Simulation summary

D019 WIr3 | MS-B86bl | density of states N(E) averaged over approximately EF ± 0.4 eV: 0.541 states/eV per atom
RuRh4 (C2/m), neutral O interstitial, 30-atom cell | HISS | density of states N(E) averaged over approximately EF ± 0.4 eV: 0.745 states/eV per atom
CaLa3Pt2 (Pmc21), neutral Ca-on-Pt antisite (next to 2 Ca and 5 La), 24-atom cell | optB88-vdW | density of states N(E) averaged over approximately EF ± 0.4 eV: 1.031 states/eV per atom
monoclinic MgAg5Ga6 (C2/m) | HSE06 | density of states N(E) averaged over approximately EF ± 0.4 eV: 0.290 states/eV per atom
D022 TiAl3 (I4/mmm), Mo substituting for Ti, 1 in 9 | PBEsol | density of states N(E) averaged over approximately EF ± 0.4 eV: 0.405 states/eV per atom
orthorhombic Au8Ag3Ga2 (Cmmm), neutral gold-on-silver antisite defect (AuAg) (10-fold site), calculated in a cell of 26 atoms | HSE06 | density of states N(E) averaged over approximately EF ± 0.4 eV: 0.266 states/eV per atom
tetragonal ScZnGa5 (P4/mmm), neutral zinc vacancy (VZn), calculated in a cell of 28 atoms | HSEsol | density of states N(E) averaged over approximately EF ± 0.4 eV: 0.299 states/eV per atom
orthorhombic In7Sn5 (Pmm2), cadmium dopant on a tin site (CdSn) (next to 6 In and 6 Sn), 1 out of 15 | HISS | density of states N(E) averaged over approximately EF ± 0.4 eV: 0.394 states/eV per atom